Within DFT (r2SCAN), Ag2CuPS4 (Ama2) is found to have a volume of 19.8 Å3/atom.

Within TM, LaIBr (P2_1/m) is found to have a D(E) averaged from about 0.2 eV below to about 0.2 eV above E_F of 0.714 states/eV per atom.

Within rVV10, HfTiSe2Te2 (Cm) is found to have a D(E) averaged from about 0.2 eV below to about 0.2 eV above E_F of 0.305 states/eV per atom, a G_VRH of 19.31 GPa, a Young's modulus (Voigt–Reuss–Hill average) of 48.28 GPa and an isotropic Poisson ratio (VRH) of 0.250.

Ba2BiTaO6 (R-3) (at 2 GPa) was studied in DFT-PBEsol, where its median optical transition energy equals 6.515 eV.

Within DFT-PBEsol, C8O4Se2 (Pnnm) is found to have an electron effective mass m* of 2.29 m_e.

CaMgV4O10 (Amm2) was studied in DFT (r2SCAN), where its formation energy equals -2.77 eV atom⁻¹.

Cr2NiAg (P4/mmm) was studied in DFT-PBEsol, where its Young's modulus (Voigt–Reuss–Hill average) equals 215.4 GPa, its highest phonon frequency at q = 0 for the cell used in the calculation equals 278.2 cm⁻¹ and its isotropic Poisson ratio (VRH) equals 0.268.

Within DD-RSH-CAM, 36H-SiC (shear strain of +2.25% between the [0001] and [11-20] directions) is found to have a calculated energy band gap of 2.78 eV. Experiment gives unstrained SiC (6H) a band gap of 3.03 eV (indirect; same value listed for 0 K and room temperature).